{"compound": "Cu₅CdO₆", "space_group": "Cm", "method": "DFT-PBEsol", "average distance from the Cu site to its 5 nearest neighbors [Å]": 2.077}